Calculated properties

PBEsol+DMFT run on Ti6O in P-31m finished: largest long-lived d-shell local moment in the paramagnetic state = 0.138 μ_B, maximum equal-time d-shell moment = 1.650 μ_B, mass enhancement m*/m = 1.252
PBEsol+DMFT run on TiAg2In in P2/m, with the lattice vectors of ZrAg2In finished: largest long-lived d-shell local moment in the paramagnetic state = 0.545 μ_B, maximum equal-time d-shell moment = 1.773 μ_B, mass enhancement m*/m = 1.412
PBEsol+DMFT run on CaNbB4 in P6/mmm finished: largest long-lived d-shell local moment in the paramagnetic state = 0.044 μ_B, maximum equal-time d-shell moment = 1.670 μ_B, mass enhancement m*/m = 1.029
PBEsol+DMFT run on Cu2Sb-type MnAlGe in P4/nmm, +1% uniaxial strain along [001] finished: largest long-lived d-shell local moment in the paramagnetic state = 2.159 μ_B, maximum equal-time d-shell moment = 2.719 μ_B